First-principles data

When phosphorus substituting for oxygen in β-gallium(III) oxide (on the 4i site with 3 Ga neighbours at a mean 1.87 Å, in the growth that favours it most, with chemical potentials relative to the elements of -0.64 eV for P and -3.21 eV for O) is calculated with r2SCAN with HSE06 band edges (remark: an unsure finite-size correction; not checked against measurements), the formation energy with Fermi level at valence band top (charge +7) is -10.20 eV, the formation energy with Fermi level at valence band top (charge +6) is -8.82 eV, the formation energy with Fermi level at valence band top (charge +5) is -8.54 eV and the formation energy with Fermi level in mid gap is 1.94 eV.
When Se on F's site in rutile MgF2 in P42/mnm (in the growth that favours it most, with chemical potentials relative to the elements of 0 eV for Se and -4.27 eV for F) is calculated with r2SCAN with HSE06 band edges (remark: not checked against measurements), the formation energy with Fermi level at valence band top (charge +1) is 0.12 eV, the formation energy with Fermi level at valence band top (charge 0) is 3.95 eV, the formation energy with Fermi level at valence band top (charge -1) is 9.81 eV and the formation energy with Fermi level in mid gap is 3.95 eV.
We ran HSE06 hybrid DFT on silver substituting for silicon in Si2ON2 (disilicon dinitride oxide) in Cmc2_1, No. 36 (with the pure elements as reservoirs) (remark: an unsure finite-size correction; not checked against measurements) and found that its formation energy with Fermi level at valence band top (charge -5) is 33.43 eV.
We ran r2SCAN with HSE06 band edges on rhodium substituting for beryllium in α-beryllia (in the growth that favours it most, with chemical potentials relative to the elements of 0 eV for Rh and -4.42 eV for Be) (remark: an unsure finite-size correction; not checked against measurements) and found that its formation energy with Fermi level at valence band top (charge +3) is -0.97 eV, its formation energy with Fermi level at valence band top (charge +2) is -0.43 eV and its formation energy with Fermi level at valence band top (charge -3) is 24.98 eV.
We ran r2SCAN with HSE06 band edges on phosphorus substituting for zinc in cubic zinc sulphide (in the growth that favours it most, with chemical potentials relative to the elements of 0 eV for P and -1.58 eV for Zn) (remark: not checked against measurements) and found that its formation energy with Fermi level at valence band top (charge +2) is 0.18 eV, its formation energy with Fermi level at valence band top (charge +1) is 0.93 eV, its formation energy with Fermi level at valence band top (charge 0) is 2.74 eV, its formation energy with Fermi level at valence band top (charge -1) is 5.35 eV, its formation energy with Fermi level at valence band top (charge -2) is 8.49 eV and its formation energy with Fermi level in mid gap is 2.62 eV.
We ran r2SCAN+rVV10 with HSE06 band edges on interstitial aluminum in α-germanium monotelluride (in the growth that favours it most, with chemical potentials relative to the elements of -1.22 eV for Al) (remark: a lower state may be missing; the guest may have taken a host atom's site; not checked against measurements) and found that its formation energy with Fermi level at valence band top (charge -1) is 2.82 eV and its formation energy with Fermi level in mid gap is 2.46 eV.
We ran r2SCAN with HSE06 band edges on interstitial phosphorus in Zn4SeS3 in P-43m, No. 215 (an ordered alloy, in the growth that favours it most, with chemical potentials relative to the elements of 0 eV for P) (remark: a lower state may be missing; the defect may not keep this charge in a larger cell; an unsure finite-size correction; not checked against measurements) and found that its formation energy with Fermi level at valence band top (charge +4) is 2.09 eV.
When interstitial ruthenium in GaAlSb2 in P-4m2, No. 115 (an ordered alloy, in the growth that favours it most, with chemical potentials relative to the elements of -1.3 eV for Ru) is calculated with r2SCAN+rVV10 with HSE06 band edges (remark: a lower state may be missing; not checked against measurements), the formation energy with Fermi level at valence band top (charge +2) is 3.16 eV, the formation energy with Fermi level at valence band top (charge +1) is 3.19 eV, the formation energy with Fermi level at valence band top (charge 0) is 3.41 eV, the formation energy with Fermi level at valence band top (charge -1) is 4.84 eV, the formation energy with Fermi level at valence band top (charge -2) is 5.84 eV and the formation energy with Fermi level in mid gap is 3.41 eV.
When Ir on Sb's site in rhombohedral Sb2Te3 in R-3m (in the growth that favours it most, with chemical potentials relative to the elements of -1.13 eV for Ir and -0.33 eV for Sb) is calculated with r2SCAN+rVV10 with HSE06 band edges (remark: an unsure finite-size correction; not checked against measurements), the formation energy with Fermi level at valence band top (charge 0) is 1.03 eV and the formation energy with Fermi level in mid gap is 1.03 eV.
When lithium substituting for arsenic in monoclinic arsenic selenide (on the 4e site with 3 Se neighbours at a mean 2.42 Å, in the growth that favours it most, with chemical potentials relative to the elements of -2.22 eV for Li and -0.34 eV for As) is calculated with r2SCAN+rVV10 with HSE06 band edges (remark: not checked against measurements), the formation energy with Fermi level at valence band top (charge +2) is 0.18 eV, the formation energy with Fermi level at valence band top (charge +1) is 0.74 eV, the formation energy with Fermi level at valence band top (charge 0) is 1.16 eV, the formation energy with Fermi level at valence band top (charge -1) is 2.34 eV, the formation energy with Fermi level at valence band top (charge -2) is 3.31 eV and the formation energy with Fermi level in mid gap is 1.16 eV.
We ran r2SCAN with HSE06 band edges on interstitial Au in B-Nb2O5 in C2/c (in the growth that favours it most, with chemical potentials relative to the elements of 0 eV for Au) (remark: a lower state may be missing; an unsure finite-size correction; not checked against measurements) and found that its formation energy with Fermi level at valence band top (charge +5) is -6.39 eV and its formation energy with Fermi level at valence band top (charge +4) is -4.80 eV.
We ran HSE06 hybrid DFT on lanthanum substituting for hafnium in HfZrO4 (HZO) in Cmmm, No. 65 (with the pure elements as reservoirs) (remark: a hybrid suits this metal reservoir poorly; not checked against measurements) and found that its formation energy with Fermi level at valence band top (charge +1) is 3.39 eV.
When tantalum substituting for zirconium in zircon-type ZrSiO4 (in the growth that favours it most, with chemical potentials relative to the elements of -0.56 eV for Ta and -3.28 eV for Zr) is calculated with r2SCAN with HSE06 band edges (remark: not checked against measurements), the formation energy with Fermi level at valence band top (charge +1) is -3.75 eV, the formation energy with Fermi level at valence band top (charge 0) is 1.07 eV, the formation energy with Fermi level at valence band top (charge -1) is 7.58 eV and the formation energy with Fermi level in mid gap is -0.53 eV.
When iron substituting for boron in Al7BN8 in Cm, No. 8 (an ordered alloy, in the growth that favours it most, with chemical potentials relative to the elements of 0 eV for Fe and -1.72 eV for B) is calculated with r2SCAN with HSE06 band edges (remark: the host itself is unstable; the chemical potentials are unsure; not checked against measurements), the formation energy with Fermi level at valence band top (charge +2) is -2.02 eV, the formation energy with Fermi level at valence band top (charge +1) is -1.87 eV, the formation energy with Fermi level at valence band top (charge 0) is -1.14 eV, the formation energy with Fermi level at valence band top (charge -1) is 2.10 eV, the formation energy with Fermi level at valence band top (charge -2) is 7.11 eV and the formation energy with Fermi level at valence band top (charge -3) is 12.20 eV.
We ran r2SCAN+rVV10 with HSE06 band edges on P on Se's site in rhombohedral Bi2Se3 in R-3m (on the 6c site with 3 Bi neighbours at a mean 2.85 Å, in the growth that favours it most, with chemical potentials relative to the elements of 0 eV for P and -0.73 eV for Se) (remark: not checked against measurements) and found that its formation energy with Fermi level at valence band top (charge +4) is 0.82 eV, its formation energy with Fermi level at valence band top (charge +3) is 0.92 eV, its formation energy with Fermi level at valence band top (charge +2) is 1.30 eV, its formation energy with Fermi level at valence band top (charge +1) is 1.06 eV, its formation energy with Fermi level at valence band top (charge -1) is 1.22 eV and its formation energy with Fermi level in mid gap is 0.81 eV.
We ran HSE06 hybrid DFT on interstitial platinum in zinc-blende boron nitride (with the pure elements as reservoirs) (remark: a lower state may be missing; a hybrid suits this metal reservoir poorly; not checked against measurements) and found that its formation energy with Fermi level at valence band top (charge +2) is 14.56 eV.
We ran HSE06 hybrid DFT on zinc substituting for titanium in rutile titania (with the pure elements as reservoirs) (remark: a hybrid suits this metal reservoir poorly; not checked against measurements) and found that its formation energy with Fermi level at valence band top (charge +2) is 7.24 eV and its formation energy with Fermi level at valence band top (charge 0) is 8.59 eV.
When bromine substituting for fluorine in beta-yttrium trifluoride (on the 4c site with 3 Y + 8 F neighbours at a mean 2.63 Å, in the growth that favours it most, with chemical potentials relative to the elements of -2.82 eV for Br and -5.93 eV for F) is calculated with r2SCAN with HSE06 band edges (remark: an unsure finite-size correction; not checked against measurements), the formation energy with Fermi level at valence band top (charge +4) is -5.46 eV and the formation energy with Fermi level at valence band top (charge +3) is -3.90 eV.
When manganese substituting for silicon in hafnon (hafnium orthosilicate) (in the growth that favours it most, with chemical potentials relative to the elements of -4 eV for Mn and -7.1 eV for Si) is calculated with r2SCAN with HSE06 band edges (remark: not checked against measurements), the formation energy with Fermi level at valence band top (charge +2) is -1.28 eV, the formation energy with Fermi level at valence band top (charge +1) is -0.64 eV, the formation energy with Fermi level at valence band top (charge 0) is 1.57 eV, the formation energy with Fermi level at valence band top (charge -1) is 4.97 eV, the formation energy with Fermi level at valence band top (charge -2) is 9.74 eV and the formation energy with Fermi level in mid gap is 1.35 eV.
When W on Zn's site in MgZn7Se8 in F-43m (an ordered alloy, on the 4b site with 4 Se neighbours at a mean 2.47 Å, in the growth that favours it most, with chemical potentials relative to the elements of 0 eV for W and -0.79 eV for Zn) is calculated with r2SCAN with HSE06 band edges (remark: an unsure finite-size correction; not checked against measurements), the formation energy with Fermi level at valence band top (charge +4) is 1.14 eV and the formation energy with Fermi level at valence band top (charge +3) is 0.85 eV.
We ran r2SCAN+rVV10 with HSE06 band edges on interstitial phosphorus in Bi3SbTe6 in R-3m, No. 166 (an ordered alloy, in the growth that favours it most, with chemical potentials relative to the elements of 0 eV for P) (remark: a lower state may be missing; not checked against measurements) and found that its formation energy with Fermi level at valence band top (charge +5) is 1.61 eV, its formation energy with Fermi level at valence band top (charge +3) is 1.04 eV, its formation energy with Fermi level at valence band top (charge +2) is 1.56 eV, its formation energy with Fermi level at valence band top (charge +1) is 1.73 eV, its formation energy with Fermi level at valence band top (charge -1) is 2.45 eV and its formation energy with Fermi level at valence band top (charge -3) is 4.47 eV.
We ran r2SCAN+rVV10 with HSE06 band edges on bismuth substituting for antimony in orthorhombic antimony triselenide in Pnma, No. 62 (on the 4c site with 6 Se neighbours at a mean 2.95 Å, in the growth that favours it most, with chemical potentials relative to the elements of -0.37 eV for Bi and 0 eV for Sb) (remark: the defect may not keep this charge in a larger cell; not checked against measurements) and found that its formation energy with Fermi level at valence band top (charge -1) is 1.59 eV and its formation energy with Fermi level at valence band top (charge -2) is 3.17 eV.
We ran HSE06 hybrid DFT on interstitial tantalum in YAG (yttrium aluminum garnet) in Ia-3d, No. 230 (with the pure elements as reservoirs) (remark: a lower state may be missing; a hybrid suits this metal reservoir poorly; not checked against measurements) and found that its formation energy with Fermi level at valence band top (charge 0) is 10.46 eV.
When boron substituting for indium in InAlP2 in P-4m2, No. 115 (in the growth that favours it most, with chemical potentials relative to the elements of -0.26 eV for B and -0.05 eV for In) is calculated with r2SCAN with HSE06 band edges (remark: not checked against measurements), the formation energy with Fermi level at valence band top (charge +2) is 2.21 eV, the formation energy with Fermi level at valence band top (charge 0) is 1.73 eV and the formation energy with Fermi level in mid gap is 1.73 eV.